| formula | symmetry | system | functional | remark | result |
|---|---|---|---|---|---|
| Mo3Al | Pm-3n | interstitial Mo, in an open site, not as a dumbbell, lowest such form found | RPBE + dilute-defect thermodynamics with r²SCAN vibrations | not checked against measurements | log10 of the equilibrium concentration per lattice site at 400 °C (stoichiometric crystal) -47.7; log10 of the equilibrium concentration per lattice site at 400 °C (0.2 at.% excess Al) -49.2; log10 of the equilibrium concentration per lattice site at 400 °C (0.2 at.% excess Mo) -46.3 |
| Pd2Si | P-62m | Si vacancy, site of multiplicity 2 and symmetry -6.. | r²SCAN + dilute-defect thermodynamics with r²SCAN vibrations | this method missed its lab check on diffusion in compounds; the vibrations may not be converged with the k-points; the crystal distorts easily, so it may depend on the cell; may be far off, as the crystal is nearly unstable | log10 of the equilibrium concentration per lattice site at 400 °C (stoichiometric crystal) -10.0; log10 of the equilibrium concentration per lattice site at 400 °C (0.2 at.% excess Pd) -4.3; log10 of the equilibrium concentration per lattice site at 400 °C (0.2 at.% excess Si) -16.7 |
| PdSi | Pnma | interstitial silicon, in an open site, not as a dumbbell, lowest such form found | PBEsol + dilute-defect thermodynamics with r²SCAN vibrations | not checked against measurements | log10 of the equilibrium concentration per lattice site at 400 °C (stoichiometric crystal) -21.5; log10 of the equilibrium concentration per lattice site at 400 °C (0.2 at.% excess Pd) -25.9; log10 of the equilibrium concentration per lattice site at 400 °C (0.2 at.% excess Si) -17.4 |
| CaSi₂ | R3̄m | interstitial silicon, Si-Si dumbbell on Si's site, oriented about ⟨010⟩ | r²SCAN + dilute-defect thermodynamics with r²SCAN vibrations | not checked against measurements | log10 of the equilibrium concentration per lattice site at 400 °C (stoichiometric crystal) -15.2; log10 of the equilibrium concentration per lattice site at 400 °C (0.2 at.% excess Ca) -19.6; log10 of the equilibrium concentration per lattice site at 400 °C (0.2 at.% excess Si) -13.0 |